Computed values

1. amorphous SiO2 with 4.1 OH per nm², reaction O-H* + Ru(dmpd)2 → O-Ru(dmpd)* + Hdmpd (Ru(dmpd)2 = bis(2,4-dimethylpentadienyl)ruthenium) at a full inhibitor layer of bis(dimethylamino)dimethylsilane (bound by SiMe2(NMe2)2 + H* → SiC4H12N* + C2H7N; 2.1 per nm²), 1.45 nm² cell, gas at 10 Pa: transition-state theory on HSE06-D3(BJ)//r2SCAN+rVV10 (remark: not checked against measurements; from a constrained structure, not a true saddle; one patch of a glass that a learned potential made; the slab has a lower form; with estimated vibrations) Arrhenius activation energy of the reaction from the adsorbed state (250 °C) 2.04 eV, log10 of the rate constant of the reaction from the adsorbed state in s⁻¹ (250 °C) -6.1, log10 of the reverse rate constant in s⁻¹ (250 °C) 10.5, log10 of the reaction probability per collision (250 °C) -17.3
2. β-Si3N4(0001) surface with OH and NH densities of 6.0 and 6.0 nm⁻², respectively, reaction O-H* + RuCpEt(CO)2 → O-Ru(C5H5)(CO)2* + C2H6 (RuCpEt(CO)2 = dicarbonyl(cyclopentadienyl)(ethyl)ruthenium), 1.50 nm² slab cell, gas phase at 10 Pa: transition-state theory on rev-vdW-DF2//r2SCAN+rVV10 (remark: this method missed its lab check on sticking probabilities; the slab has a lower form) Arrhenius activation energy of the reaction from the adsorbed state (250 °C) 1.14 eV, log10 of the rate constant of the reaction from the adsorbed state in s⁻¹ (250 °C) 1.4, log10 of the reverse rate constant in s⁻¹ (250 °C) -3.6, log10 of the reaction probability per collision (250 °C) -11.7